First-principles data

- WGe2 [I4/mmm], +1% biaxial strain in the (100) plane: CHGNet 0.3.0 (machine-learned potential) ΔE vs. the undeformed cell 1.586 meV/atom, average in-plane stress (tensile positive) 1.395 GPa
- S2 Se1 Zn3 [P3m1], +1.2% (11-20) biaxial strain: PET-MAD-S 1.6 (machine-learned potential) ΔE vs. the undeformed cell 2.586 meV/atom, average in-plane stress (tensile positive) 1.621 GPa
- Al1 Ba1 H1 Si1 [P3m1], -1.6% (0001) biaxial strain: DFT-PBE (remark: doubtful: it includes the strain energy of another functional's geometry) ΔE vs. the undeformed cell 8.865 meV/atom
- ordered Ge1.5Si1.5N4 [P-6], +1.6% (0001) biaxial strain: DFT-PBEsol ΔE vs. the undeformed cell 8.239 meV/atom, average in-plane stress (tensile positive) 7.308 GPa
- ordered Ta0.5Nb0.5S0.5Se1.5 [P3m1], +1.5% (0001) biaxial strain: PBE+D3(BJ) ΔE vs. the undeformed cell 5.723 meV/atom, average in-plane stress (tensile positive) 3.150 GPa
- InGa3AlSb5 [R3m], -2% biaxial strain in the (0001) plane: DFT-PBE ΔE vs. the undeformed cell 8.249 meV/atom, average in-plane stress (tensile positive) -2.117 GPa
- wurtzite gallium nitride [P6_3mc], +1.6% (10-10) biaxial strain: PET-OMAD-S+D3(BJ) (machine-learned potential) ΔE vs. the undeformed cell 6.587 meV/atom, average in-plane stress (tensile positive) 5.756 GPa
- InGa2P3 [P3m1], -2% uniaxial strain along [0001]: DFT-PBEsol ΔE vs. the undeformed cell 3.864 meV/atom, uniaxial stress σ (positive in tension) -2.850 GPa
- ordered Mg0.75Hg0.25O [Cmmm], -1.5% (100) biaxial strain: SCAN ΔE vs. the undeformed cell 4.631 meV/atom, average in-plane stress (tensile positive) -4.329 GPa
- ordered KCl0.5Br0.5 [R-3m], -1.5% axial strain in the [11-20] direction: SevenNet-l3i5+D3(BJ) (machine-learned potential) ΔE vs. the undeformed cell 0.408 meV/atom, uniaxial stress σ (positive in tension) -0.262 GPa
- SnGeO4 [Pmn21], -3% biaxial strain in the (010) plane: rigid-ion Morse (force field) ΔE vs. the undeformed cell 24.46 meV/atom, average in-plane stress (tensile positive) -12.59 GPa
- MgZnO2 [P-6m2], +0.8% uniaxial strain along [0001]: rigid-ion Morse (force field) ΔE vs. the undeformed cell 0.448 meV/atom, uniaxial stress σ (positive in tension) 1.602 GPa
- ordered W0.5Mo0.5Te2 [Pmmn], -0.75% axial strain in the [001] direction: rVV10 ΔE vs. the undeformed cell 0.514 meV/atom, uniaxial stress σ (positive in tension) -0.835 GPa
- TlO4Cl [F-43m], +3% biaxial strain in the (001) plane: PET-OMAD-S (machine-learned potential) ΔE vs. the undeformed cell 1.764 meV/atom, average in-plane stress (tensile positive) 0.458 GPa
- tetragonal barium titanate [P4mm], -0.75% (100) biaxial strain: PET-MAD-S 1.6 (machine-learned potential) ΔE vs. the undeformed cell 1.020 meV/atom, average in-plane stress (tensile positive) -1.736 GPa
- Hf1 Se4 Sn1, 2D sheet, isotropic in-plane strain of +0.5%: CHGNet 0.3.0 (machine-learned potential) ΔE vs. the undeformed cell 0.155 meV/atom, average in-plane stress σ2D (+ tensile, − compressive) 0.107 N/m
- Co2C [Pnnm], +3.6% biaxial strain in the (001) plane: PET-OMAD-S (machine-learned potential) ΔE vs. the undeformed cell 27.25 meV/atom, average in-plane stress (tensile positive) 12.57 GPa
- NaCrN2 [I-42d], +0.8% biaxial strain in the (001) plane: SevenNet-l3i5 (machine-learned potential) ΔE vs. the undeformed cell 0.408 meV/atom, average in-plane stress (tensile positive) 0.592 GPa
- iron triantimonide (FeSb3) [Im-3], uniaxially strained by -2.4% along [111], zero transverse strain: MACE-MPA-0 (machine-learned potential) ΔE vs. the undeformed cell 5.599 meV/atom, uniaxial stress σ (positive in tension) -3.090 GPa
- scandium tantalate (ScTaO4) [Pnc2], uniaxially strained by +1.6% along [001], zero transverse strain: DFT-r2SCAN ΔE vs. the undeformed cell 2.455 meV/atom, uniaxial stress σ (positive in tension) 4.156 GPa
- Li8GeO6 [R-3], +1.6% biaxial strain in the (0001) plane, other dimensions held: PET-OMat-S+D3(BJ) (machine-learned potential) ΔE vs. the undeformed cell 3.345 meV/atom, average in-plane stress (tensile positive) 4.064 GPa
- GaAlBi2 [P-4m2], +3% shear strain between [100] and [001]: SevenNet-0 (machine-learned potential) ΔE vs. the undeformed cell 1.142 meV/atom, shear stress τ 0.359 GPa
- Ag1 Li1 Nb1 Zr1 [Pmm2], +2% (100) biaxial strain: DFT-r2SCAN (remark: doubtful) ΔE vs. the undeformed cell 5.989 meV/atom
- GeSi3O8 [C2/m], -0.75% biaxial strain in the (100) plane: rigid-ion Morse (force field) ΔE vs. the undeformed cell 1.827 meV/atom, average in-plane stress (tensile positive) -4.577 GPa